Computed values

Cu₂Ga₂SeTe₃ in C2, substitutional lead on the gallium site, 1 in 8 / SevenNet-0 (machine-learned potential) / ΔE_sub 0.7 eV
La3ScO6 in Cmc21, P substituting for O (site 1 of 4), 1 in 24 / HSE06 / ΔE_sub 6.9 eV
Hf3PtS8 in C2/m, As substituting for S (site 3 of 4), 1 in 24 / LDA (remark: doubtful: it includes the strain energy of another functional's geometry) / ΔE_sub 2.3 eV
barium indium oxide BaIn₂O₄ in I4₁/amd, substitutional nitrogen on the oxygen site, 1 in 16 / mBEEF (remark: doubtful: it includes the strain energy of another functional's geometry) / ΔE_sub 4.8 eV
Y₄CS₃ in I4/mmm, substitutional nitrogen on the sulfur site (site 1 of 2), 1 in 12 / HSE06 / ΔE_sub 1.7 eV
GeS₂ in I-42d, substitutional silicon on the sulfur site, 1 in 20 / PBEsol / ΔE_sub 2.0 eV
ScInGe₂O₇ in C2, substitutional yttrium on the scandium site, 1 in 4 / HSE06 / ΔE_sub -0.3 eV
filled β-Mn-type Mo₃Pd₂N, substitutional carbon on the nitrogen site, 1 in 4 / PBEsol / ΔE_sub 1.1 eV